Within HSE06+D3, chalcopyrite AlInAs2 is found to have a calculated minimum direct band gap of 1.85 eV, a calculated E_gap with SO coupling of 1.74 eV, a ρ of 4.95 g/cm^3 and an energy relative to competing phases of -1 meV per atom.
Within DFT (r2SCAN), a neutral missing Fe atom in Heusler MnFe2Si (under iron-rich conditions) is found to have a defect formation enthalpy ΔH_f of 0.80 eV.
Within DFT (PBEsol), Ti4SiB7 (Cmcm) is found to have a ρ of 4.54 g/cm^3, an energy relative to competing phases of 41 meV per atom and a density of states at the Fermi level of 0.18 per eV per atom.
A (102)-oriented surface of intermetallic ScNi3 (P-4m2) was studied in DFT (r2SCAN), where its surface energy γ equals 2.04 J m-2.
Within r2SCAN+rVV10, Si3C5 (P-43m) is found to have an atomic volume of 9.1 A^3/atom.
Within DFT (r2SCAN), the tin tantalum oxide SnTa2O6 (C2/c) is found to have a bulk modulus of 125 GPa.
Within DFT (r2SCAN), the tantalum niobium selenide TaNb5Se8 (Pm) is found to have a formation energy of -1.00 eV/atom.
Within derived from a search for surface states (r2SCAN), BeCaPF (P4/nmm) is found to have a semi-local surface gap normalised to the bulk value, E_g,surf/E_g,bulk of 95 %.
A neutral S vacancy in HfSnS3 (P21/m) was studied in HSE06+D3, where its change in net magnetic moment per vacancy equals 0.00 Bohr magnetons.
Ge7As (P-3m1) was studied in r2SCAN+rVV10, where its net spin moment equals 0.00 μB/atom.
Within DFT (r2SCAN), a neutral missing N atom in cerium zirconium nitride CeZr2N4 (C2/m) (under nitrogen-rich conditions) is found to have a defect formation enthalpy ΔH_f of 0.24 eV.
Within the study of a defect (r2SCAN, against HSE06's band edges), a P-for-Si substitution in Ge5Si67As6 (Cm) is found to have a ΔH_f of the defect at E_F = E_VBM + E_g/2 in its most favorable growth limit of -0.73 eV.
Within DFT (r2SCAN), the zirconium manganese iridium boride Zr2MnIr5B2 (P4/mbm) is found to have a largest local moment of 3.86 Bohr magnetons, a J_s of 0.00 T, a Fermi-level spin polarization magnitude of 0.00 % and an energy by which FM order is favored over the best competing order of -33 meV per magnetic atom.
the zinc gallium molybdenum oxide Zn2GaMo3O8 (P43212) was studied in r2SCAN+U, where its bulk modulus equals 170 GPa.
the zirconium silver hydride Zr2AgH3 (P4/nmm) was studied in DFT (r2SCAN), where its ρ equals 6.99 g/cm^3, its energy relative to competing phases equals 30 meV per atom, its cohesion energy equals 4.01 eV/atom and its density of states at the Fermi level equals 0.33 per eV per atom.
Within DFT (r2SCAN), intermetallic MoBe2 (Fd-3m) is found to have a bulk modulus of 207 GPa.
Within hybrid DFT (HSE06), the calcium nickel vanadium oxide Ca5Ni4V6O24 (I4122) is found to have a calculated energy band gap of 4.36 eV.
the calcium palladium oxide Ca2Pd3O5 (Cmmm) was studied in DFT (r2SCAN), where its formation energy equals -1.67 eV/atom.
Ta28AgTe4Se4 (P-42m) was studied in r2SCAN+rVV10, where its bulk modulus equals 99 GPa.
the calcium nitride Ca3N4 (C2/m) was studied in DFT (r2SCAN), where its formation energy equals -0.73 eV/atom.
Ga3InSb2As2 (C2) was studied in the study of doping limits (r2SCAN+rVV10, against HSE06's band edges), where its p-type pinning energy relative to the VBM equals -0.78 eV and its n-type doping limit below the conduction band minimum equals -0.46 eV.
Within r2SCAN+rVV10, the calcium scandium indium telluride CaSc7In8Te16 (C2/m) is found to have a bulk modulus of 38 GPa.
Sn2B2O7 (C2/m) was studied in DFT (r2SCAN), where its calculated energy band gap equals 2.76 eV.
Ga10Zn5Se12S8 (I-4) was studied in r2SCAN+rVV10, where its atomic volume equals 22.3 A^3/atom.